Simulation summary

With r²SCAN, we obtain for TiMo4 (C2/m, no. 12) (+2% biaxial strain in the (010) plane) a calculated band gap of 0.0 eV.

Calculations on Ni4BSi (P4/mmm, no. 123) with r²SCAN yield a calculated band gap of 0.0 eV.

With GGA-PBEsol, we obtain for Ti3VN4 (Cmmm, no. 65) (-1.5% biaxial strain in the (001) plane) a calculated band gap of 0.0 eV.

When unstrained Cr3C2 (Pnma) is measured, the band gap is 0 eV (metallic, no gap). Calculations on Cr3C2 (Cmcm, no. 63) (+3% biaxial strain in the (001) plane) with HSE12 yield a calculated band gap of 0.0 eV.

With HSE06, we obtain for CsMg2Be2As3 (Pmmm, no. 47) a calculated band gap of 1.3 eV.

With HSE06, we obtain for ordered CuGaS0.5Te1.5 (P1, no. 1) (P1 order with 50% unlike pairs) a calculated band gap of 1.5 eV.

As measured, Ar (solid, Fm-3m) at ambient pressure has a band gap of 14.16 eV (4.2 K, exciton absorption series limit). With sX-LDA, we obtain for face-centered cubic Ar (at 3 GPa) a calculated band gap of 10.1 eV.

With DD-r2SCANH, we obtain for SrMnCl4 (P2/m, no. 10) (spins up-up-down) a calculated band gap of 6.8 eV.

With evGW0@r2SCAN, we obtain for ordered Ta1.5Nb0.5O5 (P1, no. 1) (-3% uniaxial strain along [100]) a calculated band gap of 4.6 eV.

With DD-r2SCANH, we obtain for K2PbAs2 (Ibam, no. 72) a calculated band gap of 1.3 eV.

With evGW0@PBEsol, we obtain for Cs2CaCd2S4 (C2/m, no. 12) a calculated band gap of 3.3 eV.

With TPSSh, we obtain for ordered Cd0.5Hg0.5Se0.5Te0.5 (P3m1, no. 156) a calculated band gap of 0.0 eV.

Calculations on ScPtAgAl (F-43m, no. 216) with WC yield a calculated band gap of 0.0 eV.

With HSE06+D3(BJ), we obtain for C11H17NO3 (P1) (+0.75% uniaxial strain along [001]) a calculated band gap of 5.7 eV.

With HSE06, we obtain for YBr3 (P63/m, no. 176) a calculated band gap of 4.1 eV.

Calculations on PF3 (P63, no. 173) (at 4 GPa) with HSE06+D3(BJ) yield a calculated band gap of 7.4 eV.